| crystal | space group | method | calculated minimum vertical gap between the valence and conduction bands [eV] |
|---|---|---|---|
| Ba5Mn2O9 | Imm2 | r2SCAN+U | 2.22 |
| cesium silver antimony iodide | P3̄m1 | HSE06 | 2.63 |
| Ca₂ZnMoO₆ | R3 | HSE06 | 3.89 |
| Tl2HgBe2F8 | R-3m | HSE06 | 3.93 |